Cs3NaS2 (space group P-4m2) by HLE16 => electron band mass 0.48 mₑ
trigonal RbNiO<sub>6</sub>I (space group P312), under an applied pressure of 1.5 GPa by DFT-PBEsol => electron band mass 2.74 mₑ
tetragonal LaAgF<sub>4</sub> (space group P4/mmm) by TASK => electron band mass 0.66 mₑ
trigonal Cd<sub>2</sub>Be<sub>4</sub>Se<sub>3</sub>Te<sub>3</sub> (space group P3m1) by hybrid DFT (HSE06) => electron band mass 0.20 mₑ
Ga2Si2O7 (space group C2/m), -2.4% uniaxial strain along [001] by DFT (r2SCAN) => electron band mass 0.40 mₑ
rhombohedral La<sub>2</sub>CoCrO<sub>6</sub> (space group R-3) by hybrid DFT (HSE06) (remark: doubtful) => electron band mass 0.95 mₑ
monoclinic C<sub>6</sub>H<sub>4</sub>Br<sub>2</sub>O<sub>2</sub>S (space group Pc), -2% isotropic strain within the (001) plane by rVV10 (remark: doubtful) => electron band mass 0.93 mₑ
trigonal Fr<sub>4</sub>K<sub>2</sub>ICl<sub>5</sub> (space group P-3m1), under an applied pressure of 6 GPa by DFT-PBEsol => electron band mass 0.38 mₑ